{"compound": "monoclinic Mg2ZrO4", "space_group": "#12", "method": "r²SCAN", "total magnetic moment per atom [μB per atom]": 0.00}
{"compound": "rhombohedral CrTi3Te6", "space_group": "#148", "system": "(2-1-16) surface", "method": "r²SCAN", "surface formation energy [J/m2]": 0.35}